We ran LDA on CuAgSn2Zn2Mn2Se8 (space group C2) and found that its calculated VBM–CBM gap is 0.0 eV.
We ran LDA on a slab model of the (100) surface of SrScIn (roughly 7 angstroms thick, using the ordered phase's crystallographic axes) and found that its calculated VBM–CBM gap is 0.0 eV.
When SrAl₂Te₄ (space group #97) is calculated with TASK, the calculated VBM–CBM gap is 2.9 eV.
We ran PBEsol+D3 on a (010)-oriented surface of Ag₂S₃ (space group #43) (12.3 Å thick film) and found that its calculated VBM–CBM gap is 1.3 eV.
When BaMgAsH (space group P3m1) is calculated with DD-RSH-CAM, the calculated VBM–CBM gap is 2.5 eV.
We ran HISS on ScHfZn₂ (space group #225) and found that its calculated VBM–CBM gap is 0.0 eV.
We ran LDA on a two-dimensional crystal of PtSn₂V₂Se₁₀ (space group #8) (2 layers thick) (remark: not the ground state) and found that its calculated VBM–CBM gap is 0.0 eV.
When a (110)-oriented surface of Sr₂PtH₆ (space group #64) (5.1 Å thick film) is calculated with rev-vdW-DF2, the calculated VBM–CBM gap is 2.3 eV.